DFT results

NbSi3C4 (Cm, No. 8) / r2SCAN / formation energy from the elements -0.04 eV/atom
ordered PbS0.25Se0.25Te0.5 (Pm, No. 6) / r2SCAN (remark: doubtful: it includes the strain energy of another functional's geometry) / formation energy from the elements -0.55 eV/atom
TaTi5C4Si2 (P3m1, No. 156) / PBEsol / formation energy from the elements -0.89 eV/atom
MgYCu2 (P63/mmc, No. 194) / PET-OMat-S (machine-learned potential) / formation energy from the elements -0.22 eV/atom
SrInAlGe2 (P3m1) / PBEsol / formation energy from the elements -0.34 eV/atom
La3BiS3 (C2/m) / r2SCAN+D3(BJ)-ATM / formation energy from the elements -2.13 eV/atom
RbK3Po2 (P-4m2) / PET-MAD-S 1.6 (machine-learned potential) / formation energy from the elements -1.11 eV/atom
ordered Mg0.5Zn1.5YSi2 (Fmmm, No. 69) / r2SCAN-L / formation energy from the elements -0.32 eV/atom
Sc2AlF9 (P-3m1, No. 164) / PBEsol / formation energy from the elements -3.84 eV/atom
Ga2Al4P3As3 (P-4m2) / PBEsol / formation energy from the elements -0.45 eV/atom
Fe5Pt (Cmmm, No. 65) / PBEsol / formation energy from the elements -0.03 eV/atom
V2MoRu (P4/mmm, No. 123) / r2SCAN / formation energy from the elements -0.31 eV/atom